Computed values

| Compound | Space group | System | Method | Remark | Result |
|---|---|---|---|---|---|
| BaMo6Te6 | P-6 | neutral vacant Mo site (site 1 of 2), 26-site supercell, all Δμ = 0 relative to the elemental phases | DFT-HSE06 | doubtful: it includes the strain energy of another functional's geometry | formation energy 2.77 eV |
| MgF2 | - | slab model of the (110) surface, thickness ~10 Å, Br replacing the outermost F atoms | DFT-PBEsol | - | theoretical band gap 1.11 eV |
| Cs2ScCoBr6 (10-10) | P-3m1 | 13.1 Å thick layer | DFT-r2SCAN | - | max. atomic spin moment m_s 1.981 μB |
| Ag2ZnGeSe4 | I-4 | B-for-Ge substitution, substituted fraction x = 1/5 | mBJ | - | theoretical width of the largest electronic gap close to E_F 1.352 eV; theoretical HOMO-LUMO gap 0.000 eV |